First-principles data

2H-aluminum nitride, beryllium–vacancy complex (Be_Al–Vac_N), charge -1, spin 1/2, about Cs symmetry, nucleus: Al with 3 N at 1.90 to 1.91 Å, with the most spin
functional: hybrid DFT (HSE06)
quadrupole coupling eQVzz/h of ²⁷Al: -0.94 MHz
field-gradient asymmetry η: 0.12
net spin on the atom (in its Voronoi cell): 0.262 electrons
net s spin on the atom (in its PAW sphere): 0.048 electrons
net p spin on the atom (in its PAW sphere): 0.062 electrons
net d spin on the atom (in its PAW sphere): 0.002 electrons